First-principles data

rSCAN run on (10-10) wurtzite GaAs surface in P63mc, no. 186, d_slab = 10.4 Å finished: calculated lowest direct band-gap energy E_dir = 1.359 eV; vs experiment: bulk GaAs (zincblende, F-43m): band gap 1.5 eV
r²SCAN run on calcite-type MnCO3, F_i (q = 0), supercell of 40 atoms finished: maximum host-atom displacement Δr_max = 1.352 angstrom
r²SCAN run on Ni1 Si2 Ti1 in Pmn21, no. 31 finished: density of electronic states g(E) within roughly 0.2 eV on either side of the Fermi level = 0.340 states/eV per atom
r²SCAN+rVV10 run on MgSn5O6 in Pmm2, sheet, 2 layers (remark: doubtful) finished: ionization potential = 4.84 eV